Within PBE, trigonal O9STeW [P3m1] is found to have an enthalpy of formation of -0.93 eV per atom.